Calculated properties

Calculations on Zr2CuZn in P4/mmm with HSE06 (remark: without LO-TO splitting) yield a highest-frequency Γ mode without LO–TO splitting of 181 cm^-1.

With r²SCAN, we obtain for CaLaNiCu in Amm2 (-1.5% uniaxial strain along [001]) a density of states within about 0.2 eV of the Fermi energy of 0.720 states/eV per atom, an average band velocity magnitude at EF of 3.557 10⁵ m/s, an energy relative to the unstrained structure of 0.460 meV/atom and a uniaxial stress (+ tensile, − compressive) of -0.515 GPa.

With r²SCAN, we obtain for hexagonal Ta3Ti2CN4 in P-6m2 (using the Ta3V2CN4 cell parameters) a magnetization M of 0.13 μ_B/atom.

Calculations on Rb2Mg2AsBi in P4mm with TASK yield a conduction-band effective mass of 0.27 mₑ.

Calculations on rhombohedral FrKBr2 in R-3m with LDA (VWN) yield a conduction-band effective mass of 0.34 mₑ.

With r²SCAN, we obtain for orthorhombic In5AlP6 in Pmm2 a heat of formation of -0.43 eV atom⁻¹.

Calculations on tetragonal CsRbCa2Bi2 in P4mm with r²SCAN (remark: without LO-TO splitting) yield a highest-frequency Γ mode without LO–TO splitting of 186 cm^-1.

Calculations on tetragonal Cs2SeI4 in I4/mmm ((001) in-plane biaxial strain of -1.2%) with r2SCAN+D3(BJ) yield a static εr of 7.0.